Simulation summary

With r2SCAN+U, we obtain for Na2MgCo3O8 (C2/m, monoclinic) a volume of 11 Å³/atom.